With optB88-vdW//rev-vdW-DF2, we obtain for the reaction MoH2(EtCp)2* + O* → MoH2(cyclo[C(CHCH3)CHCHCHCH])(EtCp)* + OH* on Mo(110) precovered with 9.1 O per nm² (1.75 nm² cell) (remark: the same calculation in rev-vdW-DF2 missed its lab check on clean surfaces' barriers; an adsorbate's ring lies on the surface, and has nearly left its metal; a lower minimum lies just before the saddle) an E_act vs. separately adsorbed reactants of 1.28 eV.
With r²SCAN+rVV10//rev-vdW-DF2, we obtain for ZrF4* + H* → ZrF3* + HF* on Al-terminated D0₂₃-ZrAl3(110) (remark: the same calculation in rev-vdW-DF2 missed its lab check; a lower minimum lies just before the saddle) an E_act vs. separately adsorbed reactants of 3.34 eV.
With optB88-vdW//rev-vdW-DF2, we obtain for the reaction CHCHCCCHCHCC* + O* → CCHCCCHCHCC* + OH* on the Rh(100) surface (remark: the same calculation in rev-vdW-DF2 missed its lab check) an E_act vs. separately adsorbed reactants of 1.27 eV.
Calculations on the reaction Ru(acac)2(CO)2* + O* → Ru(acac)(CO)2* + CH3C(O)2CHC(CH3)O* on Ru(0001) precovered with 5.0 O per nm² (1.59 nm² cell, acac: acetylacetonate) with rev-vdW-DF2 (remark: this method missed its lab check on clean surfaces' barriers; a lower path, on which other bonds change too, may exist; only an estimate, as no saddle converged) yield an E_act vs. separately adsorbed reactants of 1.26 eV.
Calculations on adsorbed RuCl2(CO)3 reacting with adsorbed H to give adsorbed RuCl(CO)3 plus adsorbed HCl on the Al-terminated (100) surface of RuAl precovered with 13.0 H per nm² (lateral cell area: 1.07 nm²) with optB88-vdW//rev-vdW-DF2 (remark: the same calculation in rev-vdW-DF2 missed its lab check on clean surfaces' barriers; the layer rearranges into a higher form than its reference, and a lower one may exist; it may split as it lands; only an estimate, as no saddle converged) yield an E_act vs. separately adsorbed reactants of 2.35 eV.
Calculations on the surface reaction Pt(CH2CHCH2)(ads) + H(ads) → Pt(ads) + CH3CHCH2(ads) on Pt(111) with RPBE//rev-vdW-DF2 (remark: the saddle is only one stage's, and another may be higher; DFT didn't follow the whole path) yield an E_act vs. separately adsorbed reactants of 1.04 eV.
Calculations on the reaction Ir(CH2CHCH2)3* + O* → Ir(CH2CHCH2)2(CH2CHCH)* + OH* on Ir(211) precovered with 7.7 O per nm² (1.82 nm² cell) with optB88-vdW//rev-vdW-DF2 (remark: the same calculation in rev-vdW-DF2 missed its lab check on clean surfaces' barriers; a lower path, on which other bonds change too, may exist) yield an E_act vs. separately adsorbed reactants of 1.55 eV.
Calculations on the conversion of surface-bound WCl5 and AlH3Cl into surface-bound WHCl5 and AlH2Cl on W(110) with rev-vdW-DF2 (remark: this method missed its lab check; the path's real top is probably higher; only an estimate, as no saddle converged; the top lies below the separated reactants or products) yield an E_act vs. separately adsorbed reactants of 0.83 eV.
Calculations on MoF6* + SiI3* → MoF5* + SiFI3* on Mo5Si3(110) (Si termination) with RPBE//rev-vdW-DF2 (remark: the path may rise further; a much lower path may exist; only an estimate, as no saddle converged; further bonds break past the saddle) yield an E_act vs. separately adsorbed reactants of 0.87 eV.
With optB88-vdW//rev-vdW-DF2, we obtain for the NH3* + Cl* → NH2* + HCl* reaction on the (131) facet of C54-phase TiSi2 (Si/Ti-terminated, a < b < c) (remark: the same calculation in rev-vdW-DF2 missed its lab check; freeing the products takes more than this barrier; a reactant or product has no intact minimum) an E_act vs. separately adsorbed reactants of 2.22 eV.
With r²SCAN+rVV10//rev-vdW-DF2, we obtain for the reaction TaH(NH2)Cp2* + H* → Ta(NH2)Cp2* + H2* on N-terminated ε-TaN(10-11) (remark: the same calculation in rev-vdW-DF2 missed its lab check; an adsorbate's ring lies on the surface, and has nearly left its metal; the path's real top is probably higher; only an estimate, as no saddle converged; a reactant or product has no intact minimum) an E_act vs. separately adsorbed reactants of 1.67 eV.
Calculations on the reaction Si2H6* + Cl* → SiH3SiH2* + HCl* on Si-terminated tetragonal MoSi2(112) precovered with 8.1 Cl per nm² (1.24 nm² cell) with optB88-vdW//rev-vdW-DF2 (remark: the same calculation in rev-vdW-DF2 missed its lab check on clean surfaces' barriers; the surface itself rearranges; the layer has a lower arrangement that the search missed; the barrier may be too high, as the path starts above the reactants' lowest state; the layer rearranges into a higher form than its reference, and a lower one may exist; may include a further rebuilding of the surface) yield an E_act vs. separately adsorbed reactants of 2.12 eV.
With rev-vdW-DF2, we obtain for the reaction Ni(iPr-amd)2* + H* → Ni(iPr-amd)* + HiPr-amd* on Ni/Si-terminated NiSi(111) (HiPr-amd: N,N'-diisopropylacetamidine, iPr-amd: N,N'-diisopropylacetamidinate) (remark: this method missed its lab check; the surface itself rearranges) an E_act vs. separately adsorbed reactants of 1.08 eV.
Calculations on the reaction CH3NC(CH3)NCH2* + O* → CH3NC(CH3)NCH* + OH* on the Cu(111) surface with RPBE//rev-vdW-DF2 yield an E_act vs. separately adsorbed reactants of 0.75 eV.
Calculations on the surface reaction HfF4* + SiCl3* → HfF3* + SiCl3F* on an Si-terminated (210) slab of HfSi (axes b < c < a) with optB88-vdW//rev-vdW-DF2 (remark: the same calculation in rev-vdW-DF2 missed its lab check; further bonds break past the saddle; the top lies below the separated reactants or products) yield an E_act vs. separately adsorbed reactants of 1.46 eV.
Calculations on adsorbed Si2H6 reacting with adsorbed Br to give adsorbed SiH3SiH2 plus adsorbed HBr on the Si-terminated (10-12) surface of TaSi2 precovered with 7.9 Br per nm² (lateral cell area: 1.53 nm²) with RPBE//rev-vdW-DF2 (remark: the surface itself rearranges; it may split as it lands; the layer rearranges into a higher form than its reference, and a lower one may exist; an adsorbed state may be short-lived; the layer has a lower arrangement that the search missed; the barrier may be too high, as the path starts above the reactants' lowest state; may include a further rebuilding of the surface) yield an E_act vs. separately adsorbed reactants of 2.34 eV.
With RPBE//rev-vdW-DF2, we obtain for NH2* + O* → NH* + OH* on Al-terminated NiAl(100) an E_act vs. separately adsorbed reactants of 1.38 eV.
With optB88-vdW//rev-vdW-DF2, we obtain for the reaction IrF6* + Si* → IrF5* + SiF* on Si-terminated IrSi(011) (axes b < a < c) precovered with 7.6 Si per nm² (lateral cell area: 1.57 nm²) (remark: the same calculation in rev-vdW-DF2 missed its lab check on clean surfaces' barriers; the surface itself rearranges; an adsorbed state may be short-lived; it may split as it lands; only an estimate, as no saddle converged; the top lies below the separated reactants or products) an E_act vs. separately adsorbed reactants of -0.27 eV.
Calculations on the reaction CH3NC(CH3)O* + O* → CH3C(O)NCH2* + OH* on the Ni(111) surface with r²SCAN+rVV10//rev-vdW-DF2 (remark: the same calculation in rev-vdW-DF2 missed its lab check; the program warned about an electronic state) yield an E_act vs. separately adsorbed reactants of 1.27 eV.